Q: What does DD-RSH-CAM give for interstitial Pd in 2H-MoTe2 [P63/mmc] (remark: a lower state may be missing; a further charge may be stable; this method missed its lab check)?
A: The only stable charge is 0.00 e.

Q: What does PBE0-D3(BJ) on r2SCAN+rVV10 geometries give for the reaction Si-N + HBr → Si-Br + H-N of one molecule with one Si-N bond in Hf2Si2O5N2 in non-crystalline form (one reaction site chosen for its low-lying saddle point, scissile bond 1.69 Å, target Si with a first shell of 3 O and 1 N, leaving N with 1 Si and 3 Hf at 95°, 97° and 138° to the scissile bond) (remark: the same calculation in r2SCAN+rVV10 missed its lab check on reaction energies; a learned potential made the glass; the search is unsure in glasses with a metal; the molecule splits at another bond first; the attacked bond doesn't fully break)?
A: The reaction energy (from the free gas and the empty glass, negative if favourable) is -0.06 eV.

Task: estimate the r2SCAN with semicore states result for an O atom (bonded to 2 In and 1 Ga at 1.85 to 2.09 Å) in a-InGaO (In:Ga = 1:2) (pristine, quenched model 8) (remark: such values missed their lab check; a learned potential made the glass).
Answer: quadrupole coupling C_Q of ¹⁷O 5.88 MHz

Q: What does RPBE//rev-vdW-DF2 give for the reaction Ni(CH2CHCH2)(Cp)* → Ni(CH2CHCH2)* + (Cp)* on Al-terminated Ni2Al3(10-11) (remark: DFT didn't follow the whole path)?
A: The activation barrier from the adsorbed reactant is 1.00 eV and the energy of the transition state relative to the gas-phase reactant is 0.63 eV.

Task: estimate the RPBE//rev-vdW-DF2 result for atomic I adsorbed on Si-terminated C54-TiSi2(111) precovered with 1.7 C6H6 per nm² (slab area 1.82 × 10⁻¹⁴ cm² per cell) (remark: the same calculation in rev-vdW-DF2 missed its lab check on clean surfaces; the clean surface's cell may differ in width).
Answer: change in adsorption energy from the clean surface (positive if weaker) 0.03 eV

Task: estimate the r2SCAN+rVV10 on rev-vdW-DF2 geometries result for an ordered monolayer of the alcohol C4H10O (R-OH → RO* + ½ H2, R = butyl) on bare Al(111) (remark: this kind of calculation missed its lab check).
Answer: packing density with the lowest energy per molecule (out of 3.63, 4.15 and 4.84) 3.63 molecules/nm²

Q: What does RPBE//rev-vdW-DF2 give for CHOH on Mo(110) with 4.5 preadsorbed N(CH3)2 per nm² (slab area 1.12 × 10⁻¹⁴ cm² per cell) (remark: the same calculation in rev-vdW-DF2 missed its lab check on clean surfaces)?
A: The formation energy (against CH4(g), H2O(g) and H2(g)) is 2.29 eV.

Q: What does DFT (r2SCAN) give for α-Ga2O3 (R-3c) with Ta/(Ta+Ga) = 3.12% (1.3×10²¹ cm⁻³) (periodic neutral doping, host r2SCAN lattice, site symmetry 1, without spin-orbit coupling) (remark: the same calculation in HSE06 missed its lab check; another form is close in energy, and other methods may prefer it)?
A: The optical effective mass (undoped host with as many electrons in rigid bands) is 0.438 m_e and the unscreened plasma energy (undoped host with as many electrons in rigid bands) is 2.02 eV.

Task: estimate the PBEsol ΔSCF on r2SCAN+rVV10 geometries result for a surface Hf atom (bonded to 5 F and 2 O, and to O of the adsorbate; 1.2 Å below the adsorbate-free surface's top heavy atom) beside adsorbed atomic O on fluorinated m-HfO2(-111) at a coverage of 18.3 F atoms nm⁻² (0.76 nm⁻² coverage) (remark: its lab check passed, but had no case like this; the surface is metastable, as it has a lower form; its calibration, in a metal, may not carry over; a bond of the surface opens; less sure for a transition metal in a compound).
Answer: core-level Hf 4f7/2 binding energy (from the vacuum level of the adsorbate-free surface, calibrated to one measured line) 24.76 eV

Task: estimate the PBEsol on rescaled r2SCAN geometries result for a free-standing 0.66 nm thick (001) film of HfAl3 [#139] (Al3Ti-type (D022), 3 atomic planes, Al-terminated top and bottom, 300 K, transport direction [110]) (remark: not checked against measurements).
Answer: ballistic conductance per width (Fermi level shifted by -0.2 eV) 3.83 G₀/nm, ballistic conductance per width (Fermi level shifted by -0.1 eV) 3.86 G₀/nm, ballistic conductance per width (Fermi level shifted by +0.1 eV) 6.01 G₀/nm and ballistic conductance per width (Fermi level shifted by +0.2 eV) 6.31 G₀/nm

Task: estimate the r2SCAN+rVV10 result for atomic N adsorbed on Si(111), with one OH on each top Si atom (adsorbate density 0.87 nm^-2) (remark: a self-trapped state could be lower; the gap nearly closes, so it's sensitive to the cell and method; an idealized termination; a bond of the surface opens; some Bader basins are ill defined).
Answer: net Bader charge on the adsorbate -2.37 e

Task: estimate the r2SCAN on HSE06 geometries result for a Li_Ga-F_O pair in β-gallium oxide [#12] (charge +2, spin 3/2, on the Ga site with 4 O at a mean 1.84 Å and the O site with 4 Ga at a mean 2.01 Å, about Cs symmetry, nucleus: O with 1 Li at 1.88 Å and 2 Ga at 2.02 Å, with the most spin) (remark: the ground state is unsure).
Answer: quadrupole coupling eQVzz/h of ¹⁷O -13.7 MHz and net spin on the atom (in its Voronoi cell) 0.871 electrons

Task: estimate the hybrid DFT (HSE06) result for a Mg_Si-Mg_Si pair in quartz (silica) [#154] (most stable geometry for each charge state) (remark: the supercell may bias an open shell's anisotropy; depends on the cell's size; it may have changed its form; not checked against measurements).
Answer: change in formation energy at -2% biaxial strain in the (001) plane (charge -1, Fermi level at the valence band top) 306 meV

Task: estimate the r2SCAN+rVV10 on rev-vdW-DF2 geometries result for an ordered monolayer of the sulfonic acid C4H10O3S (R-SO3H → RSO3* + H*, R = butyl, H* on a surface anion) on clean h-La2O3(0001) surface (Γ = 4.99 molecules nm⁻², 2/cell) (remark: this kind of calculation missed its lab check; such changes were mostly too negative; includes a rearrangement of the surface).
Answer: change in work function on coating (the step in the vacuum level, with no band bending) -0.71 eV

Q: What does r2SCAN on r2SCAN+rVV10 geometries give for a C atom (in C11H10Co2O5; bonded to O and Co, and to Ir of the surface; one of 2 alike) of the adsorbed product of the step CCTBA → CO* + C11H10Co2O5* (CCTBA dissociates at its Co-C bond) on Ir(111) (clean surface) (0.98 nm⁻² coverage) (remark: the product may have lower forms)?
A: The Bader charge of C (ground state) is 0.86 e, the Bader charge of C (with the core hole, counting its charge) is 0.17 e, the adsorbate's gain of Bader electrons with the core hole (which overstates the charge transfer) is 1.04 and the range of the initial-state C 1s shifts over the like atoms (highest less lowest) is 0.09 eV.

Q: What does hybrid DFT (HSE06) give for wurtzite Al0.67Sc0.33N with As on 8.33% of the anion sites (stress-free, one quasi-random Al32Sc16N44As4 cell) (remark: the same calculation in r2SCAN+rVV10 missed its lab check)?
A: The electromechanical coupling kt² is 8.4 %.